Simulation summary

| compound | symmetry | case | theory | remark | result |
|---|---|---|---|---|---|
| diamond (C) | - | tungsten on a lattice site, net spin 0 μB at charge +2 and 1 μB at charge +1 | r²SCAN | one charge would lose its carrier to a band; this method missed its lab check | transition level above valence band (+2/+1) -0.02 eV; transition level below conduction band (+2/+1) 4.38 eV |
| wurtzite AlN | #186 | defect pair of a vacancy on the aluminum sublattice and a gallium dopant on an aluminum site, net spin 2 μB at charge -1 and 1 μB at charge -2 | HSE | - | transition level above valence band (-1/-2) 2.36 eV; transition level below conduction band (-1/-2) 3.23 eV |